{"compound": "BO2N", "system": "2D sheet, +1% uniaxial strain in its plane, at right angles to a shortest lattice vector", "method": "SevenNet-0 (machine-learned potential)", "frequency of the lowest Γ-point optical mode (negative values denote imaginary frequencies) [cm⁻¹]": -591.4}
{"compound": "Ti2Si3C5", "space_group": "P3m1", "system": "+0.5% uniaxial strain along [0001]", "method": "DFT-PBEsol", "frequency of the lowest Γ-point optical mode (negative values denote imaginary frequencies) [cm⁻¹]": 84.76}
{"compound": "GaAlSb2", "space_group": "#12", "method": "DFT-PBE", "frequency of the lowest Γ-point optical mode (negative values denote imaginary frequencies) [cm⁻¹]": 35.08}
{"compound": "LuZrNbAl", "space_group": "Pmm2", "method": "PET-MAD-S 1.6 (machine-learned potential)", "frequency of the lowest Γ-point optical mode (negative values denote imaginary frequencies) [cm⁻¹]": 61.10}
{"compound": "beta-HScO2", "method": "DFT-PBEsol", "frequency of the lowest Γ-point optical mode (negative values denote imaginary frequencies) [cm⁻¹]": 156.6, "average ε∞": 4.224, "long-wavelength index of refraction (isotropic average)": 2.055}
{"compound": "anatase (TiO2)", "method": "SevenNet-0+D3(BJ) (machine-learned potential)", "frequency of the lowest Γ-point optical mode (negative values denote imaginary frequencies) [cm⁻¹]": 95.18}
{"compound": "TiVO4", "space_group": "I-4m2", "method": "CHGNet 0.3.0 (machine-learned potential)", "frequency of the lowest Γ-point optical mode (negative values denote imaginary frequencies) [cm⁻¹]": 71.47}
{"compound": "tetragonal NaTaO3", "space_group": "#127", "method": "DFT-PBE", "remark": "doubtful", "frequency of the lowest Γ-point optical mode (negative values denote imaginary frequencies) [cm⁻¹]": -173.5}
{"compound": "Ag2Se", "space_group": "I4/mmm", "system": "+1% biaxial strain in the (001) plane", "method": "DFT-PBE", "frequency of the lowest Γ-point optical mode (negative values denote imaginary frequencies) [cm⁻¹]": 14.96}
{"compound": "KNaSbNbO6", "space_group": "#47", "method": "DFT-PBE", "frequency of the lowest Γ-point optical mode (negative values denote imaginary frequencies) [cm⁻¹]": -138.6}
{"compound": "AlCu", "space_group": "#166", "system": "+1.2% uniaxial strain along [0001]", "method": "DFT-PBEsol", "frequency of the lowest Γ-point optical mode (negative values denote imaginary frequencies) [cm⁻¹]": 166.6}
{"compound": "WMo", "space_group": "#65", "system": "+2.4% biaxial strain in the (100) plane, other dimensions held", "method": "CHGNet 0.3.0 (machine-learned potential)", "frequency of the lowest Γ-point optical mode (negative values denote imaginary frequencies) [cm⁻¹]": 31.49}